DFT results

Task: estimate the optB88-vdW result for NbPt6Sn (space group P4/mmm).
Answer: formation energy per atom -0.48 eV per atom

Task: estimate the HSE06 result for intermetallic NiCu2Pt (space group P4/mmm, tetragonal) (remark: doubtful: it includes the strain energy of another functional's geometry).
Answer: formation energy per atom -0.05 eV per atom

Q: What does r²SCAN give for Pt4In7Sn (space group P-43m)?
A: The formation energy per atom is -0.59 eV per atom.

Task: estimate the PBEsol result for PtIr2CuAl4 (space group P4mm).
Answer: formation energy per atom -0.75 eV per atom

Task: estimate the AM05 result for ScNbCo4 (space group F-43m) (remark: doubtful: it includes the strain energy of another functional's geometry).
Answer: formation energy per atom -0.23 eV per atom

Task: estimate the r²SCAN result for intermetallic W3Cu (space group Pm-3n, cubic).
Answer: formation energy per atom 0.31 eV per atom

Task: estimate the LDA result for InAl4N3As2 (space group I-4m2, tetragonal).
Answer: formation energy per atom -0.81 eV per atom

Task: estimate the r²SCAN result for HfTaNbC3 (hafnium tantalum niobium carbide) (space group Imm2, orthorhombic).
Answer: formation energy per atom -0.88 eV per atom